* GaN, boron on the gallium site adjacent to cadmium on the gallium site (B_Ga–Cd_Ga), charge -1, C1 symmetry, local vibrational mode: the highest of 7, mainly a stretch of N-B: r²SCAN isotope shift of the harmonic wavenumber (¹⁰B in place of ¹¹B at the defect's B) 22.2 cm-1, isotope shift of the harmonic wavenumber (¹⁵N in place of ¹⁴N at an N 1.57 Å from the defect's B) -6.9 cm-1
* zinc-blende InP (F-43m), O on P's site next to Si on In's site, charge 0, Cs symmetry, local vibrational mode: the 3rd highest of 8: r²SCAN isotope shift of the harmonic wavenumber (¹⁸O in place of ¹⁶O at the defect's O) -1.5 cm-1, isotope shift of the harmonic wavenumber (³⁰Si in place of ²⁸Si at the defect's Si) -5.8 cm-1
* monoclinic ZrO2 (P21/c), Si on Zr's site next to interstitial O, charge +1, at a 3-fold site of O, C1 symmetry, local vibrational mode: the only one, mainly a stretch of O-O: r²SCAN (remark: its lab check passed, but had no case like this) isotope shift of the harmonic wavenumber (¹⁸O in place of ¹⁶O at the defect's O) -29.7 cm-1, isotope shift of the harmonic wavenumber (¹⁸O in place of ¹⁶O at an O 1.35 Å from the defect's O) -29.4 cm-1
* beta-Ga2O3 (C2/m), Al on Ga's site next to Si on Ga's site, charge +1, at a 6-fold site of Ga and a 4-fold site of Ga, Cs symmetry, local vibrational mode: the 2nd highest of 4: r²SCAN (remark: its lab check passed, but had no case like this) isotope shift of the harmonic wavenumber (³⁰Si in place of ²⁸Si at the defect's Si) -11.7 cm-1
* MgO, boron on the magnesium site adjacent to nitrogen on the oxygen site (B_Mg–N_O), charge 0, Cs symmetry, local vibrational mode: the 2nd highest of 4: r²SCAN (remark: its lab check passed, but had no case like this) isotope shift of the harmonic wavenumber (¹⁵N in place of ¹⁴N at the defect's N) -1.1 cm-1, isotope shift of the harmonic wavenumber (¹⁰B in place of ¹¹B at the defect's B) 33.4 cm-1
* Ge, substitutional boron impurity adjacent to a substitutional nitrogen impurity (B_Ge–N_Ge), at the measured lattice, charge 0, C3v symmetry, local vibrational mode: the 2nd highest of 3, 2-fold degenerate: r²SCAN isotope shift of the harmonic wavenumber (¹⁵N in place of ¹⁴N at the defect's N) -17.0 cm-1